DFT results

According to HSE06 on r2SCAN geometries, a Zn atom (bonded to 4 O; 3.99 Å from the defect) at an O vacancy holding two H (charge +2; as one H on metal and a hydroxyl; the missing O was bonded to 1 Ga and 3 Zn; nearest metals Ga at 1.7 Å, Zn at 2.3 Å, Zn at 2.8 Å, Zn at 3.0 Å and Zn at 3.4 Å) in non-crystalline Ga-Zn oxide of metal composition Ga:Zn = 1:2 (remark: such values missed their lab check; a learned potential made the glass) has a ⁶⁷Zn C_Q of -7.1 MHz.
According to LAK on r2SCAN geometries, a Zn atom (bonded to 4 O; 3.69 Å from the defect) at interstitial H (charge -1; as H on metal; nearest metals Ga at 1.6 Å, Ga at 2.7 Å, Ga at 2.9 Å, Zn at 3.2 Å and Zn at 3.4 Å) in In-Ga-Zn oxide (amorphous, 1:2:1 metal atomic ratio) (remark: such values missed their lab check; a learned potential made the glass; usually not the lowest form at this charge) has a ⁶⁷Zn C_Q of 12.2 MHz.